Calculated properties

According to HSE, a substitutional Cl impurity at the F site (site 3 of 4) in Ba2F4O3W in Cc (1-in-16 replacement) has an energy of substitution of 2.28 eV. According to GGA-PBEsol, a substitutional Pt impurity at the Ta site in cubic tantalum monocarbide (1-in-16 replacement) has an energy of substitution of 5.55 eV. At the PET-OMAD-S (machine-learned potential) level, a substitutional In impurity at the Sr site in strontium copper oxide (Sr2Cu3O5) in Cmmm (1-in-8 replacement) shows an energy of substitution of 3.46 eV. At the MACE-MPA-0 (machine-learned potential) level, a substitutional Y impurity at the Yb site in Yb-Pd-Cu compound YbPdCu4 in F-43m (1-in-4 replacement) shows an energy of substitution of -0.03 eV. At the GGA-PBEsol level, a substitutional Pt impurity at the Li site in lithium triniobate in Cmcm (1-in-4 replacement) shows an energy of substitution of 4.85 eV. At the PET-OMat-S+D3(BJ) (machine-learned potential) level, a substitutional Pb impurity at the In site in AlCu2InS2Se2 in P1 (1-in-4 replacement) shows an energy of substitution of 1.00 eV. At the rMS-RPBEl level, a substitutional Ba impurity at the Ca site in Ca-Y compound CaY3 in P63/mmc (1-in-6 replacement) (remark: doubtful: it includes the strain energy of another functional's geometry) shows an energy of substitution of 0.35 eV. According to HSE, Pb substituting for Cu in Cu2Al3 in P-3m1 (1 in 12) has an energy of substitution of 3.31 eV. According to LDA, a substitutional Sn impurity at the Ru site in B20 GeRu (1-in-16 replacement) (remark: doubtful: it includes the strain energy of another functional's geometry) has an energy of substitution of 2.26 eV. At the HSE level, Ta substituting for Mn (site 1 of 2) in ZnMnSiO5 in P-1 (1 in 4) (remark: not the ground state; doubtful: it includes the strain energy of another functional's geometry) shows an energy of substitution of -5.02 eV. According to GGA-PBEsol, a substitutional Ni impurity at the Ir site (site 1 of 3) in calcium iridium indium germanide (Ca2Ir4InGe3) in C222 (1-in-12 replacement) has an energy of substitution of 0.44 eV. According to GGA-PBEsol, a substitutional Mn impurity at the vanadium site (site 2 of 2) in tantalum niobium vanadium carbide (Ta3NbV2C6) in P3m1 (1-in-8 replacement) has an energy of substitution of 1.88 eV. According to TPSS, a substitutional Bi impurity at the Sr site in rock salt strontia in Fm-3m (1-in-16 replacement) (remark: doubtful: it includes the strain energy of another functional's geometry) has an energy of substitution of 5.39 eV. At the MACE-MPA-0 (machine-learned potential) level, a substitutional S impurity at the O site (site 3 of 3) in lithium ruthenium lead oxide (LiRuPb2O6) in P21/c (1-in-24 replacement) shows an energy of substitution of 1.77 eV. According to r²SCAN, Sn substituting for Al (site 1 of 2) in In3Al2P5 in Cm (1 in 6) has an energy of substitution of 1.89 eV. According to r2SCAN+rVV10, a substitutional P impurity at the Se site (site 1 of 5) in Pt4SSe5Te2 in P3m1 (1-in-15 replacement) has an energy of substitution of 0.28 eV. At the r2SCAN+rVV10 level, Mn substituting for Cu in Cu2CdGeS3Te in Cm (1 in 8) (remark: doubtful: it includes the strain energy of another functional's geometry) shows an energy of substitution of -0.12 eV. According to PET-MAD-S 1.6 (machine-learned potential), a substitutional Zr impurity at the Ta site in As2Nb5P4Ta in P1 (1-in-4 replacement) has an energy of substitution of -0.88 eV. According to BEEF-vdW, a substitutional Na impurity at the Mg site in magnesium nitride in Ia-3 (1-in-24 replacement) (remark: doubtful: it includes the strain energy of another functional's geometry) has an energy of substitution of 3.02 eV. At the MACE-MPA-0 (machine-learned potential) level, a substitutional Pb impurity at the In site (next to 2 As and 2 P) in As2Ga3InP2 in Pmm2 (1-in-4 replacement) shows an energy of substitution of 1.20 eV. At the rVV10 level, a substitutional Sb impurity at the Sn site in Pb3Se2SnTe2 in P4mm (1-in-4 replacement) (remark: doubtful) shows an energy of substitution of 0.90 eV. According to r²SCAN, a substitutional Co impurity at the Ni site in La-Ni-Ga compound LaNi2Ga in R-3m (1-in-16 replacement) has an energy of substitution of 0.66 eV. According to LDA, a substitutional S impurity at the Se site (next to 3 Cd and 3 Pb) in CdPb4Se2Te3 in Cm (1-in-6 replacement) (remark: doubtful: it includes the strain energy of another functional's geometry) has an energy of substitution of -0.10 eV. At the r2SCAN-L level, Pb substituting for Sb (5-fold site) in Sr2MgIr4Sb3 in P-4m2 (1 in 12) shows an energy of substitution of 1.05 eV.